Bi2NiOsO8 [P-1] was studied in HSE06, where its computed VBM–CBM gap equals 0.19 eV.

Within r²SCAN, ScCu4Zn2Al [R-3m] is found to have a computed VBM–CBM gap of 0.00 eV.

Within HSE06, Ni15O28 [P-1] is found to have a computed VBM–CBM gap of 1.96 eV.

Within HSE06, K4OBrCl [Cmcm] is found to have a computed VBM–CBM gap of 2.20 eV.